{"formula": "BaRu2In9", "sg": "P6/mmm", "xc": "r²SCAN", "5d-projected local density of states at the Fermi level per eV per barium atom": 0.18, "4d-projected local density of states at the Fermi level per eV per ruthenium atom": 0.58, "5s-projected local density of states at the Fermi level per eV per indium atom": 0.028, "5p-projected local density of states at the Fermi level per eV per indium atom": 0.26}
{"formula": "AuNb2Ta8", "sg": "#12", "xc": "r²SCAN", "Fermi-level DOS including spin-orbit effects [per eV per atom]": 0.83}
{"formula": "Ba4CuGa4", "sg": "P42/nmc", "xc": "r²SCAN", "formation energy from the elements [eV/atom]": -0.38}
{"formula": "Al4NiLa", "sg": "#51", "xc": "r²SCAN", "number of 3p electrons per aluminum atom in filled states": 2.1, "aluminum 3p band centre (filled states only, Fermi level at zero) [eV]": -3.72}